First-principles data

Within PBE+D3(BJ), the neutral V_Se defect (site 4 of 8) in MoSe8Ta3 in P1 (24-atom simulation cell) is found to have an average outward displacement of the defect's nearest neighbors of 0.203 angstrom and a maximum atomic displacement in the host lattice of 0.419 angstrom.
The (110) surface plane of MgAgAs-type AuScSn (20.7 Å thick) was studied in DFT-r2SCAN, where its mean distance to the closest neighbouring atom equals 2.773 angstrom, its slab thickness between the outermost nuclei equals 18.78 angstrom and its minimum interatomic distance equals 2.658 angstrom.
When Na3Sb (P63/mmc) is measured, the ionisation energy is 3.1 eV (film, effective photoemission threshold of photocathode). Within DFT-PBEsol, the (0001) surface plane of Na3As-type sodium antimonide (18.9 Å thick) is found to have an E_vac − E_VBM of 2.85 eV.
Experimentally, ZnTe (F-43m) has a surface energy of 0.56 J/m² ((110) face, fracture energy, fracture experiments). The (10-10) surface of wurtzite ZnTe in P63mc (15.1 Å film) was studied in WC (remark: doubtful: it includes the strain energy of another functional's geometry), where its surface energy σ equals 0.36 J m⁻².
Within PBE+D3(BJ), a sheet of MoReS4 in Pmma (2 layers) is found to have a density of states N(E) averaged over approximately EF ± 0.2 eV of 0.466 states/eV per atom.
The (11-20) surface of ZrTi2 in P-6m2 (9.4 Å film) was studied in DFT-r2SCAN, where its surface energy σ equals 2.01 J m⁻².
Within DFT-HSE06, a two-dimensional crystal of ordered SnSe0.25S1.75 is found to have a calculated VBM–CBM gap of 2.27 eV.
Within revTPSS, the Zr_Nb defect in C3NbTaV in P3m1 (1-in-4 replacement) (remark: doubtful: the cells may differ in a second way, such as a distortion that only some of them made, so their differences needn't come from the stated change) is found to have a density of states N(E) averaged over approximately EF ± 0.4 eV of 0.361 states/eV per atom.
The (10-10) surface plane of wurtzite boron phosphide (11.0 Å thick) was studied in DFT-r2SCAN (remark: doubtful: it includes the strain energy of another functional's geometry), where its surface energy σ equals 1.60 J m⁻².
CrB-type calcium monosilicide in Cmcm was studied in DFT-PBEsol (remark: doubtful), where its ⟨vF⟩ equals 3.469 10⁵ m/s.
Within DFT-PBEsol, the Mn_Ti defect in rock salt titanium monocarbide in Fm-3m (1-in-16 replacement) is found to have an a-axis lattice constant of 4.278 angstrom, an average bond length at the dopant site (6 nearest neighbors) of 2.107 angstrom and a relative change in mean atomic volume of -1.038 %.
The (110) surface of bcc Fe in Im-3m (10.0 Å film) was studied in MS2, where its density of states N(E) averaged over approximately EF ± 0.2 eV equals 1.087 states/eV per atom, its spin polarisation in the vicinity of the Fermi level equals 5.97 % and its largest on-site spin moment equals 2.721 μ_B.